First-principles data

## IrSr₄O₆ in R-3c
HSE06 results
calculated bandgap energy: 1.41 eV

## BeZnSe₂ in I-42d
DD-r2SCANH with spin-orbit coupling results
calculated bandgap energy: 3.92 eV

## Al₃ZnAs₃S in Pmn2₁
HSEsol results
calculated bandgap energy: 2.33 eV

## LiSiC in P-3m1
HSE06 results
calculated bandgap energy: 0.00 eV